formula, system, functional, remark, result
reaction W((CH3)3CN)2(N(CH3)2)2* + O* → W((CH3)3CN)2(CH3NCH2)(N(CH3)2)* + OH* on W(110), -, harmonic transition-state theory on r2SCAN+rVV10//rev-vdW-DF2, the same calculation in rev-vdW-DF2 missed its lab check on barriers, "common logarithm of the rate constant of the forward reaction in s⁻¹ per site, at 200 °C and unit coverages -4.0; common logarithm of the rate constant of the forward reaction in s⁻¹ per site, at 300 °C and unit coverages -1.1; common logarithm of the rate constant of the forward reaction in s⁻¹ per site, at 400 °C and unit coverages 1.0; log10 of the reverse rate constant in s⁻¹ at 300 °C, per site at unit coverages -0.9"
*Ta(CH3O)2 → *Ta(CH3O) + *CH3O on the Al-terminated (110) facet of Al3Ta, -, harmonic transition-state theory on r2SCAN+rVV10//rev-vdW-DF2, the same calculation in rev-vdW-DF2 missed its lab check on barriers; the saddle has no imaginary mode on a rigid slab; an earlier saddle may be higher, "log10 k_f(200 °C) in s⁻¹ 4.6; log10 k_f(300 °C) in s⁻¹ 6.0; log10 k_f(400 °C) in s⁻¹ 7.0; log10 of the reverse rate constant in s⁻¹ at 300 °C, per site at unit coverages 7.6"
reaction Cu(acac)* + H* → Cu* + Hacac* on Cu(111), "Hacac: acetylacetone (enol), acac: acetylacetonate", harmonic transition-state theory on RPBE//rev-vdW-DF2, "the saddle is only one stage's, and another may be higher; DFT didn't follow the whole path", "common logarithm of the rate constant of the forward reaction in s⁻¹ per site, at 200 °C and unit coverages 0.8; common logarithm of the rate constant of the forward reaction in s⁻¹ per site, at 300 °C and unit coverages 3.1; common logarithm of the rate constant of the forward reaction in s⁻¹ per site, at 400 °C and unit coverages 4.6; log10 of the reverse rate constant in s⁻¹ at 300 °C, per site at unit coverages 7.6"
CH2NH2* dissociation to CH2NH* + H* on the NiSi(111) surface exposing both Ni and Si, -, harmonic transition-state theory on RPBE//rev-vdW-DF2, -, "log10 k_f(200 °C) in s⁻¹ 6.1; log10 k_f(300 °C) in s⁻¹ 7.3; log10 k_f(400 °C) in s⁻¹ 8.1; log10 of the reverse rate constant in s⁻¹ at 300 °C, per site at unit coverages 2.2"
dissociation of adsorbed C2H5 into CH3CH* and H* on Si-terminated CoSi2(111), -, harmonic transition-state theory on rev-vdW-DF2, this method missed its lab check on barriers, "log10 k_f(200 °C) in s⁻¹ 6.6; log10 k_f(300 °C) in s⁻¹ 7.6; log10 k_f(400 °C) in s⁻¹ 8.3; log10 of the reverse rate constant in s⁻¹ at 300 °C, per site at unit coverages 9.8"
Al(CH3CH(CH2)CH3)2(ad) + IrCl(CO)3(ad) → Al(CH3CH(CH2)CH3)2Cl(ad) + Ir(CO)3(ad) on IrAl(110) (Al/Ir-terminated), -, harmonic transition-state theory on rev-vdW-DF2, "this method missed its lab check on barriers; only an estimate, as no saddle converged", "common logarithm of the rate constant of the forward reaction in s⁻¹ per site, at 200 °C and unit coverages 13.0; common logarithm of the rate constant of the forward reaction in s⁻¹ per site, at 300 °C and unit coverages 13.1; common logarithm of the rate constant of the forward reaction in s⁻¹ per site, at 400 °C and unit coverages 13.1"
"loss of one H atom from adsorbed MoH2 to the surface, forming MoH* and H*, on Si-terminated MoSi2(112) in the tetragonal phase", -, harmonic transition-state theory on optB88-vdW//rev-vdW-DF2, "the same calculation in rev-vdW-DF2 missed its lab check on barriers; the barrier may be too low, as DFT didn't follow the whole path", "log10 k_f(200 °C) in s⁻¹ 6.6; log10 k_f(300 °C) in s⁻¹ 7.8; log10 k_f(400 °C) in s⁻¹ 8.6; log10 of the reverse rate constant in s⁻¹ at 300 °C, per site at unit coverages 6.9"
CH3C(C)CH* → CH3CC* + CH* on Mo(110), -, harmonic transition-state theory on RPBE//rev-vdW-DF2, -, "log10 k_f(200 °C) in s⁻¹ 7.1; log10 k_f(300 °C) in s⁻¹ 8.1; log10 k_f(400 °C) in s⁻¹ 8.7; log10 of the reverse rate constant in s⁻¹ at 300 °C, per site at unit coverages 0.4"
Hf(NH)I2* dissociation into HfI2* and NH* on the Hf/N-terminated HfN(100) surface, -, harmonic transition-state theory on RPBE//rev-vdW-DF2, the program warned about an electronic state, "log10 k_f(200 °C) in s⁻¹ -9.9; log10 k_f(300 °C) in s⁻¹ -5.9; log10 k_f(400 °C) in s⁻¹ -3.0; log10 of the reverse rate constant in s⁻¹ at 300 °C, per site at unit coverages 6.2"
NCCN(ads) → CCN(ads) + N(ads) on the Ir(211) surface, -, harmonic transition-state theory on optB88-vdW//rev-vdW-DF2, the same calculation in rev-vdW-DF2 missed its lab check on barriers, "log10 k_f(200 °C) in s⁻¹ 7.8; log10 k_f(300 °C) in s⁻¹ 8.7; log10 k_f(400 °C) in s⁻¹ 9.4; log10 of the reverse rate constant in s⁻¹ at 300 °C, per site at unit coverages 0.9"
formation of Ti(CH3C(CH2)CH3)F3* and H* from Ti(CH3CH(CH2)CH3)F3* on the Al-terminated (110) facet of Al3Ti, -, harmonic transition-state theory on rev-vdW-DF2, "this method missed its lab check on barriers; the barrier may be too low, as DFT didn't follow the whole path", "log10 k_f(200 °C) in s⁻¹ 8.3; log10 k_f(300 °C) in s⁻¹ 9.1; log10 k_f(400 °C) in s⁻¹ 9.7; log10 of the reverse rate constant in s⁻¹ at 300 °C, per site at unit coverages 12.7"
the reaction Rh(EtCp)(cod)* → Rh(cyclo[CH2CH2CHCHCH2CHCHCH])(EtCp)* + H* on Rh(111), "cod: 1,5-cyclooctadiene", harmonic transition-state theory on r2SCAN+rVV10//rev-vdW-DF2, the same calculation in rev-vdW-DF2 missed its lab check on barriers; the slab's lower magnetic state isn't used, "log10 k_f(200 °C) in s⁻¹ 7.1; log10 k_f(300 °C) in s⁻¹ 8.1; log10 k_f(400 °C) in s⁻¹ 8.8; log10 of the reverse rate constant in s⁻¹ at 300 °C, per site at unit coverages -11.1; reactive sticking coefficient at 300 °C (log10) 0.0"
reaction Ru(EtCp)(dmpd)* → Ru(dmpd)* + (EtCp)* on Ru(10-15), "dmpd: 2,4-dimethylpentadienyl", harmonic transition-state theory on RPBE//rev-vdW-DF2, DFT didn't follow the whole path; an earlier saddle may be higher, "log10 k_f(200 °C) in s⁻¹ 8.7; log10 k_f(300 °C) in s⁻¹ 9.4; log10 k_f(400 °C) in s⁻¹ 9.9; log10 of the reverse rate constant in s⁻¹ at 300 °C, per site at unit coverages -2.8; reactive sticking coefficient at 300 °C (log10) 0.0"
"H loss step SiHN(C(CH3)(NCH3))(CH3)* → SiN(C(CH3)(NCH3))(CH3)* + H* on the Si-terminated RhSi(011) slab (MnP prototype, cell axes b < a < c)", -, harmonic transition-state theory on rev-vdW-DF2, this method missed its lab check on barriers, "log10 k_f(200 °C) in s⁻¹ 10.0; log10 k_f(300 °C) in s⁻¹ 10.6; log10 k_f(400 °C) in s⁻¹ 11.0; log10 of the reverse rate constant in s⁻¹ at 300 °C, per site at unit coverages 10.1"
CNH2* dissociation into NH2* and C* on the Si-terminated TaSi2(10-12) surface, -, harmonic transition-state theory on rev-vdW-DF2, this method missed its lab check on barriers; the surface itself rearranges, "log10 k_f(200 °C) in s⁻¹ 1.4; log10 k_f(300 °C) in s⁻¹ 3.5; log10 k_f(400 °C) in s⁻¹ 4.9; log10 of the reverse rate constant in s⁻¹ at 300 °C, per site at unit coverages -1.1"
elementary reaction TaNBr3* + H* → TaNBr2* + HBr* on ε-TaN(10-11) with N termination, -, harmonic transition-state theory on RPBE//rev-vdW-DF2, "only an estimate, as no saddle converged", "common logarithm of the rate constant of the forward reaction in s⁻¹ per site, at 200 °C and unit coverages -9.9; common logarithm of the rate constant of the forward reaction in s⁻¹ per site, at 300 °C and unit coverages -5.7; common logarithm of the rate constant of the forward reaction in s⁻¹ per site, at 400 °C and unit coverages -2.8; log10 of the reverse rate constant in s⁻¹ at 300 °C, per site at unit coverages 11.0"
the reaction RuH* → Ru* + H* on Ru/Si-terminated CsCl-type RuSi(110), -, harmonic transition-state theory on r2SCAN+rVV10//rev-vdW-DF2, the same calculation in rev-vdW-DF2 missed its lab check on barriers, "log10 k_f(200 °C) in s⁻¹ 9.9; log10 k_f(300 °C) in s⁻¹ 10.5; log10 k_f(400 °C) in s⁻¹ 10.9; log10 of the reverse rate constant in s⁻¹ at 300 °C, per site at unit coverages 10.8"
reaction Ti(CH3CH(CH3)O)4(NH3)* → Ti(CH3CH(CH3)O)3(NH3)* + CH3CH(CH3)O* on N/Ti-terminated TiN(100), -, harmonic transition-state theory on r2SCAN+rVV10//rev-vdW-DF2, the same calculation in rev-vdW-DF2 missed its lab check on barriers, log10 k_f(200 °C) in s⁻¹ 0.5; log10 k_f(300 °C) in s⁻¹ 2.6; log10 k_f(400 °C) in s⁻¹ 4.1
"CH2CHC(ads) → CHCHC(ads) + H(ads) on TiSi(210) (Si termination, b < c < a setting)", -, harmonic transition-state theory on rev-vdW-DF2, this method missed its lab check on barriers, "log10 k_f(200 °C) in s⁻¹ 5.1; log10 k_f(300 °C) in s⁻¹ 6.3; log10 k_f(400 °C) in s⁻¹ 7.3; log10 of the reverse rate constant in s⁻¹ at 300 °C, per site at unit coverages 6.4"
elementary step Mo(NH)F5* → Mo(NH)F4* + F* on β-Mo2N(001) (Mo/N termination), -, harmonic transition-state theory on RPBE//rev-vdW-DF2, -, "log10 k_f(200 °C) in s⁻¹ 4.0; log10 k_f(300 °C) in s⁻¹ 5.4; log10 k_f(400 °C) in s⁻¹ 6.3; log10 of the reverse rate constant in s⁻¹ at 300 °C, per site at unit coverages -12.2"
CH3C* dissociation into CH3* and C* on Ni(111), -, harmonic transition-state theory on r2SCAN+rVV10//rev-vdW-DF2, the same calculation in rev-vdW-DF2 missed its lab check on barriers, "log10 k_f(200 °C) in s⁻¹ -6.8; log10 k_f(300 °C) in s⁻¹ -3.3; log10 k_f(400 °C) in s⁻¹ -0.8; log10 of the reverse rate constant in s⁻¹ at 300 °C, per site at unit coverages 3.9"
SiCl2CH2CHCH2(ads) → SiClCH2CHCH2(ads) + Cl(ads) on Ni-terminated δ-Ni2Si(100) (axes b < a < c), -, harmonic transition-state theory on rev-vdW-DF2, this method missed its lab check on barriers, "log10 k_f(200 °C) in s⁻¹ 9.6; log10 k_f(300 °C) in s⁻¹ 10.2; log10 k_f(400 °C) in s⁻¹ 10.5; log10 of the reverse rate constant in s⁻¹ at 300 °C, per site at unit coverages 10.3"
dissociation of adsorbed AlF2 into AlF* and F* on Al-terminated RuAl(100), -, harmonic transition-state theory on r2SCAN+rVV10//rev-vdW-DF2, the same calculation in rev-vdW-DF2 missed its lab check on barriers, "log10 k_f(200 °C) in s⁻¹ 4.6; log10 k_f(300 °C) in s⁻¹ 6.1; log10 k_f(400 °C) in s⁻¹ 7.1; log10 of the reverse rate constant in s⁻¹ at 300 °C, per site at unit coverages 10.4"
reaction Nb(CO)* → Nb* + CO* on Si-terminated NbSi2(10-12), -, harmonic transition-state theory on optB88-vdW//rev-vdW-DF2, the same calculation in rev-vdW-DF2 missed its lab check on barriers; the surface itself rearranges, "log10 k_f(200 °C) in s⁻¹ 4.7; log10 k_f(300 °C) in s⁻¹ 6.3; log10 k_f(400 °C) in s⁻¹ 7.4; log10 of the reverse rate constant in s⁻¹ at 300 °C, per site at unit coverages 9.8"
reaction Pt(acac)2* → Pt(CH3C(O)CHC(CH2)O)(acac)* + H* on Si-terminated PtSi(011) (axes b < a < c), acac: acetylacetonate, harmonic transition-state theory on r2SCAN+rVV10//rev-vdW-DF2, the same calculation in rev-vdW-DF2 missed its lab check on barriers, "log10 k_f(200 °C) in s⁻¹ 2.8; log10 k_f(300 °C) in s⁻¹ 4.2; log10 k_f(400 °C) in s⁻¹ 5.2; log10 of the reverse rate constant in s⁻¹ at 300 °C, per site at unit coverages -22.1; reactive sticking coefficient at 300 °C (log10) 0.0"
reaction Mo(CO)* → Mo* + CO* on Si-terminated Mo3Si(110), -, harmonic transition-state theory on r2SCAN+rVV10//rev-vdW-DF2, the same calculation in rev-vdW-DF2 missed its lab check on barriers; an earlier saddle may be higher, "log10 k_f(200 °C) in s⁻¹ 8.3; log10 k_f(300 °C) in s⁻¹ 8.9; log10 k_f(400 °C) in s⁻¹ 9.4; log10 of the reverse rate constant in s⁻¹ at 300 °C, per site at unit coverages 10.4"
the reaction Ti(N(CH3)2)3* → Ti(N(CH3)2)2* + N(CH3)2* on Al-terminated γ-TiAl(110), -, harmonic transition-state theory on RPBE//rev-vdW-DF2, may include the slab's own magnetism; the program warned about an electronic state, "log10 k_f(200 °C) in s⁻¹ 2.0; log10 k_f(300 °C) in s⁻¹ 3.9; log10 k_f(400 °C) in s⁻¹ 5.2; log10 of the reverse rate constant in s⁻¹ at 300 °C, per site at unit coverages 2.8"
SiCl3* dissociation to SiCl2* + Cl* on the CoSi(100) surface exposing both Co and Si, -, harmonic transition-state theory on optB88-vdW//rev-vdW-DF2, the same calculation in rev-vdW-DF2 missed its lab check on barriers, "log10 k_f(200 °C) in s⁻¹ 11.1; log10 k_f(300 °C) in s⁻¹ 11.5; log10 k_f(400 °C) in s⁻¹ 11.9; log10 of the reverse rate constant in s⁻¹ at 300 °C, per site at unit coverages 13.1"
CH3CH(CH)NC(CH3)NCH(CH2)CH3(ads) → CH3CH(CH)NC(CH3)NCH(CH)CH3(ads) + H(ads) on the Co(0001) surface, -, harmonic transition-state theory on r2SCAN+rVV10//rev-vdW-DF2, the same calculation in rev-vdW-DF2 missed its lab check on barriers; its magnetic state may differ from rev-vdW-DF2's, "log10 k_f(200 °C) in s⁻¹ 6.4; log10 k_f(300 °C) in s⁻¹ 7.6; log10 k_f(400 °C) in s⁻¹ 8.5; log10 of the reverse rate constant in s⁻¹ at 300 °C, per site at unit coverages 2.8"
CH3* → CH2* + H* on the Si/Ti-terminated C54-TiSi2(131) surface (lattice parameters a < b < c), -, harmonic transition-state theory on rev-vdW-DF2, this method missed its lab check on barriers, "log10 k_f(200 °C) in s⁻¹ 5.5; log10 k_f(300 °C) in s⁻¹ 6.7; log10 k_f(400 °C) in s⁻¹ 7.6; log10 of the reverse rate constant in s⁻¹ at 300 °C, per site at unit coverages 5.9"
*SiF3CH3 → *CH3 + *SiF3 on the Si-terminated (111) facet of NiSi2, -, harmonic transition-state theory on r2SCAN+rVV10//rev-vdW-DF2, the same calculation in rev-vdW-DF2 missed its lab check on barriers, "log10 k_f(200 °C) in s⁻¹ -7.5; log10 k_f(300 °C) in s⁻¹ -4.2; log10 k_f(400 °C) in s⁻¹ -1.8; log10 of the reverse rate constant in s⁻¹ at 300 °C, per site at unit coverages -9.6; reactive sticking coefficient at 300 °C (log10) -17.3"
Al(CH3)2* dissociation into Al(CH3)* and CH3* on the Al/Rh-terminated RhAl(110) surface, -, harmonic transition-state theory on optB88-vdW//rev-vdW-DF2, the same calculation in rev-vdW-DF2 missed its lab check on barriers, "log10 k_f(200 °C) in s⁻¹ 10.9; log10 k_f(300 °C) in s⁻¹ 11.2; log10 k_f(400 °C) in s⁻¹ 11.4; log10 of the reverse rate constant in s⁻¹ at 300 °C, per site at unit coverages 8.8"